crystal	space group	case	functional	remark	calculated energy separation between the highest filled and lowest empty states [eV]
Hg₅Te₆Zn	#25	Ga dopant on a Hg site (site 1 of 3), site fraction 1/10	SOGGA	-	0.000
ZrSn2Se6	-	neutral Zr-on-Sn antisite in a sheet, 36-atom cell	LDA	-	0.180
FeSi-type RuSi	#198	Ir dopant on a Ru site, site fraction 1/16	r2SCANh	doubtful	0.000
AlGa₇N₆P₂	#8	S dopant on a P site (next to 1 Al and 3 Ga), site fraction 1/4	PBEsol+D3(BJ)	-	0.000
HfSnTe₄	#36	Bi dopant on a Te site (site 4 of 4), site fraction 1/24	LDA	-	0.000
Ge	-	Li at a substitutional site, dopant: Li, 6.25%	PBEsol+D3	-	0.000
Mo₃S₆Se₂V	#187	neutral missing Se atom, 36 atoms per supercell	HSEsol	-	0.000
LiYB4H16	P-42m	neutral H vacancy (site 1 of 3), 44-atom cell	GW (G₀W₀@r2SCAN)	-	3.992
Pt₄S₂Se₃Te₃	-	Sb dopant on a Te site (site 1 of 3) in a sheet, site fraction 1/6	HSE06+D3(BJ)	-	0.000
Ge₄Si	#8	neutral missing Ge atom (site 5 of 8), 50 atoms per supercell	HSE06	-	0.000
Ge₃Si₂Sn₃	#25	-	PBEsol	-	0.000
HfSe₃	#11	Si dopant on a Se site (site 1 of 3), dopant: Si, 8.33%	HSE06	-	0.000
As₂Ga₆PSb₃	#156	neutral O interstitial, 48 atoms per supercell	B3PW91	doubtful	0.107
zincblende SZn	#216	Re dopant on a Zn site, dopant: Re, 25%	LDA+U	doubtful: the moment doesn't fit the electron count, so bands are partly filled on this k-mesh	0.000
In6P2As3Sb	Pmm2	Ge substituting for As (site 1 of 2), 1 in 6	HSE06	-	0.000
Hf₂InNTi	#123	Mo dopant on a Ti site, site fraction 1/6	HSE06	-	0.000